Formula & Space group & Functional & Colour CIELAB (L*) & Colour CIELAB (a*) & Colour CIELAB (b*) & Colour CIELAB (C*) \\
\hline
ScNi & No. 63 & r2SCAN & 79 & -1 & 5 & 5 \\
Ti₂PdAl & No. 65 & r2SCAN & 78 & 0.00 & 3 & 3 \\
TiRuSi & No. 46 & r2SCAN & 80 & 0.00 & 0.00 & 1 \\
BaRh₂In₂ & No. 139 & r2SCAN & 78 & -3 & 0.00 & 3 \\